Calculated properties

orthorhombic Mg3MoN4 (Pmn2_1, No. 31), N(i) center | r2SCAN with HSE06 band edges (remark: further charges may be stable) | E_ZPL (electron capture, initial charge +1) 2.80 eV | relaxation energy for electron capture in charge state +1 0.76 eV | mean phonon energy Eph for capture of an electron by the +1 charge state 121 meV | S (Huang–Rhys, lower bound) for e⁻ capture at q = +1 6.3 | classical nonradiative multiphonon (NMP) barrier for electron capture in charge state +1 1.37 eV | peak photon energy emitted if electron capture by the +1 charge state is radiative 2.04 eV
tetragonal Ru2Ge3(001) slab (P-4c2, No. 116), Ru-terminated, with 2 Ge beneath, from the bulk band edges | DFT-HSE06 | VBM depth below vacuum 3.8 eV
B2 TiCo (Pm-3m), (100) surface, ending in Co over Ti | DFT-r2SCAN | work function 4.3 eV
CaNi0.25Fe0.75Si2O6 (C2/c, No. 15), random mixed crystal | r2SCAN+U | mean absolute spin magnetic moment within Fe atomic spheres 3.45 μB | mean absolute spin magnetic moment within Ni atomic spheres 1.73 μB